First-principles data

At the r2SCAN level, VMoW$_2$O$_8$ (0 1 0) in Cmm2 (10.2 Å film) shows an average DOS within approximately ±0.2 eV of the Fermi level of 0.246 states/eV per atom, a spin polarization ratio near the Fermi energy of -0.04 % and a maximum local spin moment of 1.492 μ_B.